C$_4$H$_{12}$Cl$_2$CoN$_{20}$ (P4nc) | HSE06 | net magnetic moment μ: 0.03 μB/atom
V$_4$N (Pm$\bar{3}$m) | PBEsol+DMFT | maximum dynamically screened moment of a d shell in the paramagnetic state: 0.471 μ_B | max. instantaneous d moment: 2.029 μ_B | quasiparticle mass renormalisation: 1.413